First-principles data

Within r²SCAN, Ni4Cu3Al (space group Pmm2) is found to have a cell length a of 2.559 Å, a lattice parameter b of 8.084 Å and a c-axis lattice parameter of 4.296 Å.
Within r²SCAN, Mg2Hf2CuAgZn2 (space group P-4m2) is found to have a density of 8.625 g/cm³, an average nearest-neighbor distance of 2.779 Å, an average distance from Cu to its 8 nearest neighbors of 2.773 Å and an average distance from Ag to its 8 nearest neighbors of 2.843 Å.
Mo substituting for V (site 1 of 2) in TiTaV2O6 (space group R3) (1 in 8) was studied in r²SCAN, where its spin polarization ratio near the Fermi energy equals -29.47 %, its net spin magnetisation per cell equals 19 μB and its largest single-site spin moment (m_max) equals 2.169 μB.
Co on the Ni site (CoNi) (site 1 of 3) in Pt5Ni3Si8 (space group Pm) (substitution level 1/6) was studied in r²SCAN (remark: doubtful), where its energy of substitution equals -0.04 eV.